Simulation summary

kalicinite (KHCO3) / hybrid DFT (HSE06) / calculated lowest direct bandgap: 7.20 eV / calculated energy gap including spin-orbit interaction: 7.20 eV
PbP7 in P21/c / hybrid DFT (HSE06) / calculated lowest direct bandgap: 1.70 eV / calculated energy gap including spin-orbit interaction: 1.21 eV / calculated minimum vertical band gap in the presence of SOC: 1.54 eV
Sc2(SeO3)3 in P6_3/m, hexagonal / GW (G₀W₀@r2SCAN) / calculated lowest direct bandgap: 7.17 eV / Z(VBM): 0.78 / quasiparticle residue at the bottom of the conduction band: 0.79 / calculated energy gap including spin-orbit interaction: 7.06 eV / calculated minimum vertical band gap in the presence of SOC: 7.16 eV
CeSCl in Pbca / hybrid DFT (HSE06) / calculated lowest direct bandgap: 3.10 eV
Rb2VCl4F in P4/mmm / hybrid DFT (HSE06) / calculated lowest direct bandgap: 3.23 eV
Tl2Ca(CO3)2 in R-3m, rhombohedral / r2SCAN+rVV10 / calculated lowest direct bandgap: 4.12 eV / calculated energy gap including spin-orbit interaction: 3.75 eV
NaHg2InBr4 in P1 / r2SCAN+rVV10 / calculated lowest direct bandgap: 2.52 eV / calculated energy gap including spin-orbit interaction: 2.53 eV
RbTlGeOSe2 in C2/m, monoclinic / hybrid DFT (HSE06) / calculated lowest direct bandgap: 2.75 eV / calculated energy gap including spin-orbit interaction: 2.59 eV / calculated minimum vertical band gap in the presence of SOC: 2.62 eV
Ca2H3I in P-3m1, trigonal / DFT (r2SCAN) / calculated lowest direct bandgap: 2.57 eV / calculated energy gap including spin-orbit interaction: 1.97 eV
BaSiTe3 in P-1, triclinic / hybrid DFT (HSE06) / calculated lowest direct bandgap: 1.56 eV / calculated energy gap including spin-orbit interaction: 1.42 eV / calculated minimum vertical band gap in the presence of SOC: 1.42 eV
Rb2CoMnBr6 in P-1 / hybrid DFT (HSE06) / calculated lowest direct bandgap: 3.47 eV
Sr2MgTe3 in Pnma / hybrid DFT (HSE06) / calculated lowest direct bandgap: 2.43 eV / calculated energy gap including spin-orbit interaction: 2.20 eV / calculated minimum vertical band gap in the presence of SOC: 2.20 eV
Rb2Cu(H2P2O7)2·2H2O in P-1, triclinic / hybrid DFT (HSE06) / calculated lowest direct bandgap: 4.59 eV
Fr2U3S6 in C2/m, monoclinic / hybrid DFT (HSE06) / calculated lowest direct bandgap: 0.47 eV
WCl4 in P-1 / r2SCAN+U+rVV10 / calculated lowest direct bandgap: 1.17 eV / calculated energy gap including spin-orbit interaction: 1.19 eV
Rb3Na2Cl3F2 in I4/mmm, tetragonal / hybrid DFT (HSE06) / calculated lowest direct bandgap: 6.24 eV / calculated energy gap including spin-orbit interaction: 6.19 eV
BaScF5 in Immm, orthorhombic / hybrid DFT (HSE06) / calculated lowest direct bandgap: 8.98 eV / calculated energy gap including spin-orbit interaction: 8.90 eV
HfTeO5 in C2/c, monoclinic / hybrid DFT (HSE06) / calculated lowest direct bandgap: 4.07 eV / calculated energy gap including spin-orbit interaction: 3.90 eV / calculated minimum vertical band gap in the presence of SOC: 4.08 eV
Na2SrPuO4 in P2/m, monoclinic / hybrid DFT (HSE06) / calculated lowest direct bandgap: 3.44 eV
Cu2AuPSe4 in I-42m, tetragonal / hybrid DFT (HSE06) / calculated lowest direct bandgap: 0.74 eV / calculated energy gap including spin-orbit interaction: 0.70 eV / calculated minimum vertical band gap in the presence of SOC: 0.70 eV
BaSrAg2Te2F2 in P4mm, tetragonal / hybrid DFT (HSE06) / calculated lowest direct bandgap: 2.29 eV / calculated energy gap including spin-orbit interaction: 2.04 eV / calculated minimum vertical band gap in the presence of SOC: 2.04 eV
Ag2ScO4 in C2/c, monoclinic / hybrid DFT (HSE06) / calculated lowest direct bandgap: 1.54 eV
BaY4Si5O17 in P2_1/m, monoclinic / hybrid DFT (HSE06) / calculated lowest direct bandgap: 6.67 eV / calculated energy gap including spin-orbit interaction: 6.64 eV
V2Br3Cl in C2/m, monoclinic / hybrid DFT (HSE06) / calculated lowest direct bandgap: 4.11 eV
HgCd3Te4 in P-4m2 / hybrid DFT (HSE06) / calculated lowest direct bandgap: 1.11 eV / calculated energy gap including spin-orbit interaction: 0.82 eV / calculated minimum vertical band gap in the presence of SOC: 0.82 eV; vs expt.: Cd0.75Hg0.25Te (alloy, F-43m): optical gap 1.03 eV (film, electrodeposited, annealed at 300 C, optical absorption), optical gap 1.15 eV (film, electrodeposited as x = 0.72, annealed at 300 C with Hg loss, optical absorption)
BaMnSn2F8 in P-1 / hybrid DFT (HSE06) / calculated lowest direct bandgap: 4.61 eV / calculated energy gap including spin-orbit interaction: 4.50 eV
Co2HTeO6 in P1, triclinic / hybrid DFT (HSE06) / calculated lowest direct bandgap: 3.97 eV / calculated energy gap including spin-orbit interaction: 3.84 eV
FrCrP2S7 in C2, monoclinic / hybrid DFT (HSE06) / calculated lowest direct bandgap: 3.16 eV / calculated energy gap including spin-orbit interaction: 3.10 eV
PrNdCl3 in C2/m / hybrid DFT (HSE06) (remark: 4f levels left out) / calculated lowest direct bandgap: 1.09 eV
CsRbK2Sb2O5 in Cm, monoclinic / DFT (r2SCAN) / calculated lowest direct bandgap: 3.33 eV / calculated energy gap including spin-orbit interaction: 3.28 eV
Mg3MnO4 in I4/mmm, tetragonal / hybrid DFT (HSE06) / calculated lowest direct bandgap: 3.92 eV
KLiCdS2 in C2/m, monoclinic / r2SCAN+rVV10 / calculated lowest direct bandgap: 2.42 eV